First-principles data

hydroxylated (-111) face of monoclinic-phase HfO2 bearing 2.3 terminal and 2.3 bridging OH groups per square nanometer, surface O atom (bonded to 2 Hf, and to Zr of the adsorbate; 0.6 Å below the adsorbate-free surface's top heavy atom) beside the adsorbed product of the step O-H* + ZrCl4 → O-ZrCl3* + HCl, adsorption density 0.76 nm⁻² by r2SCAN+rVV10 (remark: the product may have lower forms) → shortest bond length O-Hf 2.12 Å, longest bond length O-Hf 2.27 Å, bond length O-Zr (to the adsorbate) 2.00 Å